Computed values

r2SCAN run on Ni4 Pd6 Te1 [P4/mmm] finished: average volume per atom = 14.7 Å³/atom
r2SCAN+rVV10 run on LaTiAs2 [Cmcm] finished: average volume per atom = 23.3 Å³/atom
r2SCAN run on B2 Co5 Mn1 Sc2 [P4/mbm] finished: average volume per atom = 11.2 Å³/atom
r2SCAN+rVV10 run on N1 O5 P1 [P21] finished: average volume per atom = 11.7 Å³/atom
r2SCAN+rVV10 run on Sc2Zr5O10Se2S [R3m] finished: average volume per atom = 13.6 Å³/atom
r2SCAN run on Pa2CrSi2 [C2/m] finished: average volume per atom = 19.4 Å³/atom
r2SCAN run on C6 Ti1 [P6/mmm] finished: average volume per atom = 8.6 Å³/atom
r2SCAN+U run on F6 Mn2 V1 [P42/mnm] finished: average volume per atom = 13.0 Å³/atom
r2SCAN run on Ba5CAs2 [P21] finished: average volume per atom = 38.4 Å³/atom
r2SCAN+rVV10 run on Bi1 La1 S5 Sn1 [Pnma] finished: average volume per atom = 22.6 Å³/atom
r2SCAN run on Cd1 F1 In1 O4 Si1 [P212121], no spin finished: average volume per atom = 12.3 Å³/atom
r2SCAN run on Ca3 Sb1 [Cmcm] finished: average volume per atom = 33.7 Å³/atom